DFT results

We ran HISS+SOC on ordered Hf2.75Ti0.25N4 in Pm (remark: doubtful: it includes the strain energy of another functional's geometry) and found that its energy relative to the composition-weighted average of Hf3N4 and Ti3N4 in their Pnma forms is 3.826 meV atom⁻¹.